Calculations on LiAsF6 (Fm-3m) with PBE yield a formation energy of -2.36 eV per atom.

With r2SCAN+rVV10, we obtain for NaSbSe$_{2}$ (R$\bar{3}$m) a crystallographic density D$_{x}$ of 4.95 g/cm³, an energy relative to competing phases of 24 meV per atom and a cohesion energy of 3.06 eV per atom. Experimentally, NaSbSe2 (β, NaCl type, high-temperature modification, Fm-3m) has a density of 4.68 g/cm³ (directly measured, not X-ray density).

Calculations on Sr2PCl (R-3m) with evGW0 yield a calculated band gap E$_{g}$ of 2.86 eV.

With r2SCAN, we obtain for LiNi$_{2}$O$_{4}$ (Imma) a crystallographic density D$_{x}$ of 4.85 g/cm³, an energy relative to competing phases of -44 meV per atom and a cohesion energy of 4.52 eV per atom.